DFT results

| Formula | Symmetry | System | Theory | Remark | Result |
|---|---|---|---|---|---|
| Al2In2PAsSb2 | Cm | -1.5% uniaxial strain along [100], other dimensions held | HSE06 | - | mean distance to the closest neighbouring atom 2.528 Å; minimum distance from In to its nearest neighbors 2.540 Å; largest In–ligand distance in the first coordination shell 2.790 Å |
| Ba4Au4BiSb3 | P-43m | - | HSE06 | - | theoretical Eg 0.00 eV |
| monoclinic bismuth oxide (BiO2) | C2/c | -1.6% uniaxial strain parallel to [100] | r2SCAN | - | largest Bi–ligand distance in the first coordination shell 2.312 Å; mean ε_trans 0.406 % |
| half-Heusler LuNiBi | - | - | LDA | - | mean atomic volume 20.1 Å3/atom |
| trigonal GeGaAsSe | P3m1 | constrained to the GeGaAsS lattice | HSE06+D3(BJ) | - | theoretical Eg 0.96 eV |
| monoclinic cesium silver oxide (CsAgO2) | C2/c | - | LDA | - | bulk modulus B 36 GPa |
| hexagonal intermetallic Mo3Co2Ni | P-6m2 | - | PBEsol | - | mean atomic volume 12.8 Å3/atom |
| rock-salt LaSe | Fm-3m | - | PET-OMAD-S (machine-learned potential) | without LO-TO splitting | top zone-centre optical mode 161 1/cm |
| hexagonal ZrTa2SiC2 | P63mc | constrained to the ZrTa2AlC2 lattice | HSE06 | - | theoretical Eg 0.00 eV |
| In4HfO8 | C2/m | - | PBEsol | - | GH 41.97 GPa; Hill-averaged Young's modulus 113.0 GPa; νH 0.346; polycrystalline longitudinal sound velocity 5.167 km s⁻¹; isotropic aggregate VS 2.507 km s⁻¹ |
| tetragonal lanthanum zirconium oxide (La6Zr3O2) | I4/mmm | - | MACE-MPA-0 (machine-learned potential) | - | elastic modulus C11 50.66 GPa; elastic modulus C12 43.08 GPa; elastic modulus C13 33.35 GPa; elastic modulus C33 58.95 GPa; elastic modulus C44 -1.28 GPa |
| rhombohedral Rb2K2BeAsP | R3m | - | TM | - | mean atomic volume 34.4 Å3/atom |
| triclinic barium lead gallium oxide (BaPb3Ga4O10) | P1 | - | GW (G₀W₀@r²SCAN) | - | theoretical min. direct gap 3.783 eV |
| cubic CaSiF6 | Fm-3m | - | PET-MAD-S 1.6 (machine-learned potential) | without LO-TO splitting | top zone-centre optical mode 712 1/cm |
| monoclinic CdZn5STe4Se | Cm | - | Stillinger-Weber (force field) | - | isotropic aggregate VS 2.230 km s⁻¹; elastic Debye temperature θD 248.7 K |
| cubic NaRa2O6Br | Fm-3m | -1% equibiaxial strain in (001) | HSE06 | - | theoretical min. direct gap 2.853 eV |
| Zr2AuZn | P4/mmm | - | PET-OMat-S (machine-learned potential) | - | formation energy per atom -0.40 eV atom⁻¹ |
| trigonal copper oxide (Cu3O) | P-31m | - | optB88-vdW | - | formation energy per atom -0.33 eV atom⁻¹ |
| rhombohedral scandium yttrium bismuth oxide (Sc6YBiO12) | R-3 | - | MACE-MPA-0 (machine-learned potential) | - | lowest zone-centre optic mode frequency (negative when imaginary) 35.29 1/cm |
| LaScNi2Sn2 | P-3m1 | - | PBEsol | - | mean atomic volume 20.3 Å3/atom |
| rhombohedral CdGa4As4Te | R3m | - | r2SCAN | - | theoretical density 5.475 g/cm^3; mean distance to the closest neighbouring atom 2.498 Å; unit-cell parameter a 4.084 Å; c lattice constant 51.56 Å; mean distance between the arsenic site and the 4 closest atoms 2.486 Å |
| Li3Pb | Fm-3m | at 3 GPa | PET-OMAD-S (machine-learned potential) | without LO-TO splitting | top zone-centre optical mode 368 1/cm |
| monoclinic RbHS | P21/m | -0.75% equibiaxial strain in (010) | RS-DDH | - | theoretical Eg 5.84 eV |
| FeCo3Mn4 | Im-3m | - | PET-OMat-S (machine-learned potential) | without LO-TO splitting | top zone-centre optical mode 301 1/cm |
| orthorhombic intermetallic ScZn2GaAl | Imm2 | - | PBEsol+SOC | - | theoretical Eg 0.00 eV |
| rhombohedral cadmium mercury zinc sulfide (CdHgZn2S4) | R3m | - | HSE06 | - | theoretical Eg 1.66 eV |
| orthorhombic LuScO2BrCl | Pmm2 | - | r²SCAN+D3(BJ) | without LO-TO splitting | top zone-centre optical mode 588 1/cm |
| tetragonal yttrium lutetium hydride (YLuH4) | P4/mmm | 1/1 SL | optB88-vdW | - | formation energy per atom -0.76 eV atom⁻¹ |
| GaAlSeS | P3m1 | - | PET-OMAD-S+D3(BJ) (machine-learned potential) | - | GH 19.45 GPa; Hill-averaged Young's modulus 50.13 GPa; elastic modulus C11 103.6 GPa; elastic modulus C12 31.98 GPa; elastic modulus C13 20.80 GPa; elastic modulus C33 41.32 GPa |
| tetragonal intermetallic RuPtGa2 | P4/mmm | - | PET-MAD-S 1.6 (machine-learned potential) | without LO-TO splitting | top zone-centre optical mode 235 1/cm |
| B19 MoPt | - | +1% uniaxial strain parallel to [001] | MEAM (force field) | - | lowest zone-centre optic mode frequency (negative when imaginary) 75.17 1/cm |
| tetragonal intermetallic La6InAgZn4 | I4/mmm | - | r2SCAN | - | formation energy per atom -0.37 eV atom⁻¹ |